An O atom (bonded to 1 In, 1 Ga and 2 Zn; 2.46 Å from the defect) at interstitial H (charge +1; as a hydroxyl; nearest metals Zn at 2.4 Å, Ga at 2.6 Å, Ga at 2.6 Å, In at 3.1 Å and Zn at 3.2 Å) in low-density amorphous InGaZnO$_{4}$ (5.53 g/cm³) was studied in LAK on r2SCAN geometries (remark: such values missed their lab check; a learned potential made the glass), where its quadrupole coupling C_Q of ¹⁷O equals -3.15 MHz.